Calculated properties

Within HSE06+D3(BJ), monoclinic HfSnSe2Te2 (No. 12) is found to have a calculated band gap of 0.0 eV.
monoclinic CsRbAgSb (No. 11) was studied in PBEsol, where its calculated band gap equals 1.1 eV.
cubic InHgF3 (No. 221) was studied in mBJ, where its calculated band gap equals 3.4 eV.
monoclinic In2TeS4 (No. 12) ((001) in-plane biaxial strain of -2.25%) was studied in HSE06+D3, where its calculated band gap equals 1.9 eV.